* Au4PtLa (#160): r²SCAN Im ε_inter at ħω = 3 eV 13, Im ε_inter at ħω = 5 eV 8.5
* PdPt4B (C2/c): r²SCAN Im ε_inter at ħω = 3 eV 11, Im ε_inter at ħω = 5 eV 7.5
* AlZrSb2 (#38): r²SCAN Im ε_inter at ħω = 3 eV 21, Im ε_inter at ħω = 5 eV 12
* Sn3ZnPt12 (#123): r²SCAN Im ε_inter at ħω = 3 eV 18, Im ε_inter at ħω = 5 eV 7.3